DFT results

Within HSE06@PBE, the MgSiO<sub>3</sub> (1 0 0) surface in C2/m (6.2 Å film) is found to have an E<sub>vac</sub> − E<sub>VBM</sub> of 9.1 eV.

the BaSeS (0 1 0) surface in Cc (9.8 Å film) was studied in PBEsol+D3(BJ), where its E<sub>vac</sub> − E<sub>VBM</sub> equals 4.4 eV.